First-principles data

Q: What does transition-state theory with Eckart tunneling on ωB97M-V//ωB97X-D3(BJ) give for vapor-phase HCl addition to WOCl4 producing W(OH)Cl5 (remark: not checked against measurements; may be far slower at low pressure)?
A: The log10(k_∞/k_coll) at 100 °C is -17.1, the log10(k_∞/k_coll) at 200 °C is -14.4, the log10(k_∞/k_coll) at 300 °C is -12.6 and the log10(k_∞/k_coll) at 400 °C is -11.3.

Q: What does transition-state theory with Eckart tunneling on ωB97M-V//ωB97X-D3(BJ) give for the gas-phase oxidative addition Ru(dmbd)(CO)2 + SiH2Cl2 → Ru(SiH2Cl)(dmbd)Cl(CO)2 (dmbd: 2,3-dimethylbutadiene) (remark: this method missed its lab check on rates; part of the path wasn't followed, so the barrier may be higher; overstated, as the saddle lies below the reactants; may be far slower at low pressure)?
A: The log10(k_∞/k_coll) at 100 °C is -6.0, the log10(k_∞/k_coll) at 200 °C is -6.2, the log10(k_∞/k_coll) at 300 °C is -6.3 and the log10(k_∞/k_coll) at 400 °C is -6.3.

Task: estimate the transition-state theory with Eckart tunneling on ωB97M-V//ωB97X-D3(BJ) result for the homogeneous gas reaction in which RuCl2(CO)2 oxidatively adds HCl to afford RuHCl3(CO)2 (remark: this method missed its lab check on rates; may be far slower at low pressure).
Answer: log10(k_∞/k_coll) at 100 °C -13.7, log10(k_∞/k_coll) at 200 °C -11.6, log10(k_∞/k_coll) at 300 °C -10.2 and log10(k_∞/k_coll) at 400 °C -9.2

Task: estimate the transition-state theory on r2SCAN+rVV10 result for the reaction Mo(PhEt)2 → C16H19Mo* + H* (by C-H scission; Mo(PhEt)2 = bis(ethylbenzene)molybdenum) at a full inhibitor layer of (dimethylamino)trimethylsilane (bound by SiMe3(NMe2) → SiC5H14N* + ½ H2; 2.0 per nm²) on clean (110) surface of molybdenum (at a gas pressure of 10 Pa, in a 1.54 nm² simulation cell) (remark: not checked against measurements; a structure isn't fully relaxed; an unconfirmed saddle; with estimated vibrations).
Answer: log10 of the reactive uptake coefficient at 250 °C -8.6

Task: estimate the transition-state theory on optB88-vdW//r2SCAN+rVV10 result for the reaction MoOCl4 → MoOCl3* + Cl* at a full inhibitor layer of butylphosphonic acid (bound by BuPO3H2 → PC4H10O3* + ½ H2; 5.6 per nm²) on bare TiN(100) (1.78 nm² cell, gas at 10 Pa) (remark: not checked against measurements; a surface atom is drawn up, over an unknown barrier; each molecule is taken to wait as the bound ion; from a constrained structure, not a true saddle; its electronic state is in doubt; with estimated vibrations).
Answer: log10 of the reactive uptake coefficient at 400 °C -42.6

Task: estimate the transition-state theory with Eckart tunneling on ωB97M-V//ωB97X-D3(BJ) result for IrF6 + HI → IrF5I + HF (gas-phase protonolysis) (remark: this method missed its lab check on rates; overstated, as the saddle lies below the reactants; strong spin-orbit coupling is left out).
Answer: log10(k_∞/k_coll) at 100 °C -2.0, log10(k_∞/k_coll) at 200 °C -2.0, log10(k_∞/k_coll) at 300 °C -1.9 and log10(k_∞/k_coll) at 400 °C -1.9

Q: What does transition-state theory with Eckart tunneling on ωB97M-V//ωB97X-D3(BJ) give for the gas-phase abstraction Pt(MeCp)(CH3)3 + OH → Pt(cyclo[C(CH2)CHCHCHCH])(CH3)3 + H2O (remark: not checked against measurements)?
A: The log10(k_∞/k_coll) at 100 °C is -4.6, the log10(k_∞/k_coll) at 200 °C is -4.5, the log10(k_∞/k_coll) at 300 °C is -4.5 and the log10(k_∞/k_coll) at 400 °C is -4.4.

Task: estimate the transition-state theory with Eckart tunneling on ωB97M-V//ωB97X-D3(BJ) result for the gas-phase formation of Rh(CH2CHCH2)2Cl and SiCl3CH2CHCH2 from Rh(CH2CHCH2)3 and SiCl4 via ligand exchange (remark: not checked against measurements; part of the path wasn't followed, so the barrier may be higher).
Answer: log10(k_∞/k_coll) at 100 °C -21.2, log10(k_∞/k_coll) at 200 °C -18.0, log10(k_∞/k_coll) at 300 °C -15.9 and log10(k_∞/k_coll) at 400 °C -14.5

Task: estimate the transition-state theory on rev-vdW-DF2//r2SCAN+rVV10 result for the reaction [C5H7O2]* + Mo(C6H6)2 → [C5H7O2]Mo(C6H6)* + C6H6 at a full inhibitor layer of acetylacetone (enol) (bound by Hacac + OH* → C5H7O2* + H2O; 3.6 per nm²) on amorphous Al2O3 with 7.2 OH per nm² (1.11 nm² cell, gas at 10 Pa) (remark: not checked against measurements; a structure isn't fully relaxed; from a constrained structure, not a true saddle; one patch of a glass that a learned potential made; the slab has a lower form; the top may be a constrained point on the way into the layer; the true top may be higher; with estimated vibrations).
Answer: log10 of the reactive uptake coefficient at 250 °C -16.8

Q: What does transition-state theory on rev-vdW-DF2//r2SCAN+rVV10 give for the reaction Mo(MeCp)(CO)2(NO) → O* + C8H7MoNO2* (Mo(MeCp)(CO)2(NO) = dicarbonyl(methylcyclopentadienyl)(nitrosyl)molybdenum) at a full inhibitor layer of bis(dimethylamino)dimethylsilane (bound by SiMe2(NMe2)2 → SiC4H12N* + C2H6N*; 1.3 per nm²), less one molecule per cell, on clean (110) surface of tungsten (at a gas pressure of 10 Pa, in a 1.48 nm² simulation cell) (remark: not checked against measurements; an upper limit; with estimated vibrations)?
A: The log10 of the reactive uptake coefficient at 250 °C is 0.0.

Task: estimate the transition-state theory with Eckart tunneling on ωB97M-V//ωB97X-D3(BJ) result for the gas-phase conversion of SiCl(CH3)3 to CH3Si(CH3)2SiH3 via silylation by SiH4 with release of HCl (remark: not checked against measurements).
Answer: log10(k_∞/k_coll) at 100 °C -38.2, log10(k_∞/k_coll) at 200 °C -30.8, log10(k_∞/k_coll) at 300 °C -25.9 and log10(k_∞/k_coll) at 400 °C -22.5

Q: What does transition-state theory on r2SCAN+rVV10 give for the reaction [C4H11O3P]* + Ru(PhEt)(Et-chd) → [C4H11O3P]Ru(PhEt)* + Et-chd (Ru(PhEt)(Et-chd) = (1-ethyl-1,4-cyclohexadiene)(ethylbenzene)ruthenium) at a full inhibitor layer of butylphosphonic acid (bound by BuPO3H2 → PC4H10O3* + ½ H2; 5.7 per nm²) on clean (0001) surface of ruthenium (at a gas pressure of 10 Pa, in a 1.57 nm² simulation cell) (remark: not checked against measurements; from a constrained structure, not a true saddle; its electronic state is in doubt; the reference layer relaxed to a lower form; with estimated vibrations)?
A: The log10 of the reactive uptake coefficient at 250 °C is -64.0.

Q: What does transition-state theory on r2SCAN+rVV10 give for the reaction Mo(C6H6)2 → Mo(C6H6)* + C6H6 on hydroxylated monoclinic ZrO2(-111) facet bearing 4.5 bridging OH groups per square nanometer (at a gas pressure of 10 Pa, in a 1.33 nm² simulation cell) (remark: this method missed its lab check on sticking probabilities; a lower path may exist; a structure isn't fully relaxed; from a constrained structure, not a true saddle; with estimated vibrations)?
A: The log10 of the reactive uptake coefficient at 250 °C is -18.8.

Q: What does transition-state theory with Eckart tunneling on ωB97M-V//ωB97X-D3(BJ) give for the gas-phase silylation WH2Cp2 + SiH4 → WH(SiH3)Cp2 + H2 (remark: not checked against measurements)?
A: The log10(k_∞/k_coll) at 100 °C is -34.1, the log10(k_∞/k_coll) at 200 °C is -27.9, the log10(k_∞/k_coll) at 300 °C is -23.9 and the log10(k_∞/k_coll) at 400 °C is -21.0.

Q: What does transition-state theory with Eckart tunneling on ωB97M-V//ωB97X-D3(BJ) give for the gas-phase ligand exchange Pt(MeCp)(CH3)3 + SiH2I2 → Pt(MeCp)(CH3)2I + SiH2ICH3 (remark: not checked against measurements; part of the path wasn't followed, so the barrier may be higher)?
A: The log10(k_∞/k_coll) at 100 °C is -27.8, the log10(k_∞/k_coll) at 200 °C is -23.5, the log10(k_∞/k_coll) at 300 °C is -20.6 and the log10(k_∞/k_coll) at 400 °C is -18.6.

Task: estimate the transition-state theory with Eckart tunneling on ωB97M-V//ωB97X-D3(BJ) result for the gas-phase ligand exchange SiH(CH3)3 + Zn(C2H5)2 → Si(CH2CH3)(CH3)3 + ZnH(C2H5) (remark: not checked against measurements).
Answer: log10(k_∞/k_coll) at 100 °C -26.2, log10(k_∞/k_coll) at 200 °C -22.0, log10(k_∞/k_coll) at 300 °C -19.2 and log10(k_∞/k_coll) at 400 °C -17.3

Task: estimate the transition-state theory with Eckart tunneling on ωB97M-V//ωB97X-D3(BJ) result for the gas-phase reaction HF + Si(OCH3)(OSiH3)3 → CH3OH + SiF(OSiH3)3 (second reactant: a molecular model of a methoxy group; surface modeled: silica) (remark: not checked against measurements).
Answer: log10(k_∞/k_coll) at 100 °C -12.7, log10(k_∞/k_coll) at 200 °C -11.2, log10(k_∞/k_coll) at 300 °C -10.1 and log10(k_∞/k_coll) at 400 °C -9.4

Task: estimate the transition-state theory on rev-vdW-DF2//r2SCAN+rVV10 result for the reaction [C4H9O3P]H* + Hf(OtBu)4 → [C4H9O3P]Hf(OtBu)3* + tBuOH (Hf(OtBu)4 = tetrakis(tert-butoxo)hafnium) at a full inhibitor layer of butylphosphonic acid (bound by BuPO3H2 + OH* → PC4H10O3* + H2O; 3.3 per nm²), less one molecule per cell, on non-crystalline HfO2 with 6.7 surface OH groups per square nanometer (at a gas pressure of 10 Pa, in a 1.19 nm² simulation cell) (remark: not checked against measurements; one patch of a glass that a learned potential made; with estimated vibrations).
Answer: log10 of the reactive uptake coefficient at 250 °C -9.2

Task: estimate the transition-state theory with Eckart tunneling on ωB97M-V//ωB97X-D3(BJ) result for the gas-phase formation of CoH(CO)3 and AlH2(CH2CHCH2) from Co(CH2CHCH2)(CO)3 and AlH3 via ligand exchange (remark: not checked against measurements).
Answer: log10(k_∞/k_coll) at 100 °C -9.9, log10(k_∞/k_coll) at 200 °C -8.6, log10(k_∞/k_coll) at 300 °C -7.8 and log10(k_∞/k_coll) at 400 °C -7.1

Q: What does transition-state theory with Eckart tunneling on ωB97M-V//ωB97X-D3(BJ) give for the gas-phase abstraction Ir(MeCp)(cod) + CH3 → Ir(cyclo[CH2CH2CHCHCH2CHCHCH])(MeCp) + CH4 (cod: 1,5-cyclooctadiene) (remark: not checked against measurements)?
A: The log10(k_∞/k_coll) at 100 °C is -8.6, the log10(k_∞/k_coll) at 200 °C is -7.8, the log10(k_∞/k_coll) at 300 °C is -7.2 and the log10(k_∞/k_coll) at 400 °C is -6.8.

Q: What does transition-state theory with Eckart tunneling on ωB97M-V//ωB97X-D3(BJ) give for the gas-phase reaction Si(CH3)3(N(CH3)2) + cyclo[OSiH2OSiH2OSiH2] → Si(CH3)3(OSiH2OSiH2OSiH2N(CH3)2) (second reactant: a molecular model of a siloxane ring of three Si; surface modeled: silica) (remark: not checked against measurements)?
A: The log10(k_∞/k_coll) at 100 °C is -20.5, the log10(k_∞/k_coll) at 200 °C is -17.7, the log10(k_∞/k_coll) at 300 °C is -15.8 and the log10(k_∞/k_coll) at 400 °C is -14.5.

Task: estimate the transition-state theory with Eckart tunneling on ωB97M-V//ωB97X-D3(BJ) result for the gas-phase abstraction WH2Cp2 + CH3 → WHCp2 + CH4 (remark: not checked against measurements; strong spin-orbit coupling is left out).
Answer: log10(k_∞/k_coll) at 100 °C -4.6, log10(k_∞/k_coll) at 200 °C -4.3, log10(k_∞/k_coll) at 300 °C -4.0 and log10(k_∞/k_coll) at 400 °C -3.9

Q: What does transition-state theory on rev-vdW-DF2//r2SCAN+rVV10 give for the reaction O-H* + Ru(EtCp)2 → O-Ru(EtCp)* + EtCpH (Ru(EtCp)2 = bis(ethylcyclopentadienyl)ruthenium) at a full inhibitor layer of acetic acid (bound by AcOH + OH* → C2H3O2* + H2O; 3.9 per nm²), less one molecule per cell, on non-crystalline Ta2O5 with 4.7 surface OH groups per square nanometer (at a gas pressure of 10 Pa, in a 1.27 nm² simulation cell) (remark: not checked against measurements; no saddle was found; one patch of a glass that a learned potential made; the products lie above the transition state; the slab has a lower form; with estimated vibrations)?
A: The log10 of the reactive uptake coefficient at 250 °C is -13.3.

Q: What does transition-state theory with Eckart tunneling on ωB97M-V//ωB97X-D3(BJ) give for the gas-phase ligand exchange SiH2Cl2 + SiH2Cl2 → SiHCl3 + SiH3Cl (remark: not checked against measurements)?
A: The log10(k_∞/k_coll) at 100 °C is -29.0, the log10(k_∞/k_coll) at 200 °C is -23.9, the log10(k_∞/k_coll) at 300 °C is -20.5 and the log10(k_∞/k_coll) at 400 °C is -18.2.

Task: estimate the transition-state theory on optB88-vdW//r2SCAN+rVV10 result for the reaction [C4H9S]* + MoO2Cl2 → Cl* + [C4H9S]MoO2Cl at a full inhibitor layer of butanethiol (bound by BuSH + OH* → C4H9S* + H2O; 4.1 per nm²) on amorphous MoO3 with 4.1 OH per nm² (a model of molybdenum's native oxide) (1.46 nm² cell, gas at 10 Pa) (remark: not checked against measurements; no saddle was found; one patch of a glass that a learned potential made; the products lie above the transition state; with estimated vibrations).
Answer: log10 of the reactive uptake coefficient at 400 °C -10.4

Q: What does transition-state theory on r2SCAN+rVV10 give for the reaction N-H* + MoCl5 → N-MoCl4* + HCl at a full inhibitor layer of dichlorodimethylsilane (bound by SiMe2Cl2 + H* → SiC2H6Cl* + HCl; 2.6 per nm²) on amorphous Si3N4 surface with 4.3 NH2 nm⁻² and 4.3 NH nm⁻² (at a gas pressure of 10 Pa, in a 1.16 nm² simulation cell) (remark: not checked against measurements; from a constrained structure, not a true saddle; its edge-sharing tetrahedra may be unusually reactive; one patch of a glass that a learned potential made; the slab has a lower form; with estimated vibrations)?
A: The log10 of the reactive uptake coefficient at 400 °C is -8.0.

Task: estimate the transition-state theory on optB88-vdW//r2SCAN+rVV10 result for the reaction MoO2Cl2 → MoO2Cl* + Cl* at a full inhibitor layer of pyridine (bound by pyridine → C5H4N* + H*; 3.8 per nm²), less one molecule per cell, on bare TiSi2(001) in the C54 phase (at a gas pressure of 10 Pa, in a 1.57 nm² simulation cell) (remark: not checked against measurements; from a constrained structure, not a true saddle; the slab has a lower form; with estimated vibrations).
Answer: log10 of the reactive uptake coefficient at 400 °C 0.0

Q: What does transition-state theory with Eckart tunneling on ωB97M-V//ωB97X-D3(BJ) give for the gas-phase reaction H2O + Si(NH2)(OSiH3)3 → NH3 + Si(OH)(OSiH3)3 (second reactant: a molecular model of an amino group on oxide; surface modeled: silicon oxynitride) (remark: not checked against measurements)?
A: The log10(k_∞/k_coll) at 100 °C is -18.5, the log10(k_∞/k_coll) at 200 °C is -15.9, the log10(k_∞/k_coll) at 300 °C is -14.2 and the log10(k_∞/k_coll) at 400 °C is -12.9.

Q: What does transition-state theory on rev-vdW-DF2//r2SCAN+rVV10 give for the reaction O-H* + BCl3 → O-BCl2* + HCl on a-Si2N2O with NH2, OH and NH surface densities of 1.7, 3.4 and 3.4 nm⁻² (at a gas pressure of 10 Pa, in a 1.18 nm² simulation cell) (remark: this method missed its lab check on sticking probabilities; a lower path may exist; a proton moves first, over the path's highest saddle; its edge-sharing tetrahedra may be unusually reactive; one patch of a glass that a learned potential made; the slab has a lower form)?
A: The log10 of the reactive uptake coefficient at 250 °C is 0.0.

Q: What does transition-state theory on r2SCAN+rVV10 give for the reaction [C2H3O2]* + Mo(C6H6)2 → [C2H3O2]Mo(C6H6)* + C6H6 at a full inhibitor layer of acetic acid (bound by AcOH + OH* → C2H3O2* + H2O; 3.4 per nm²) on non-crystalline SiO2 with 4.1 surface OH groups per square nanometer (at a gas pressure of 10 Pa, in a 1.45 nm² simulation cell) (remark: not checked against measurements; a structure isn't fully relaxed; from a constrained structure, not a true saddle; one patch of a glass that a learned potential made; the slab has a lower form; with estimated vibrations)?
A: The log10 of the reactive uptake coefficient at 250 °C is -17.9.

Q: What does transition-state theory on r2SCAN+rVV10 give for the reaction OH* + aniline → NHPh* + H2O on model ruthenium native oxide, disordered RuO2 on Ru(0001), OH density 3.8 per nm² (at a gas pressure of 10 Pa, in a 1.57 nm² simulation cell) (remark: this method missed its lab check on sticking probabilities; a lower path may exist; no saddle was found; one patch of a glass that a learned potential made)?
A: The log10 of the reactive uptake coefficient at 250 °C is -0.7.

Q: What does transition-state theory with Eckart tunneling on ωB97M-V//ωB97X-D3(BJ) give for the homogeneous gas reaction in which Ru(CO)4 oxidatively adds SiH2Cl2 to afford Ru(SiH2Cl)Cl(CO)4 (remark: this method missed its lab check on rates; overstated, as the saddle lies below the reactants; may be far slower at low pressure)?
A: The log10(k_∞/k_coll) at 100 °C is -4.8, the log10(k_∞/k_coll) at 200 °C is -5.1, the log10(k_∞/k_coll) at 300 °C is -5.2 and the log10(k_∞/k_coll) at 400 °C is -5.3.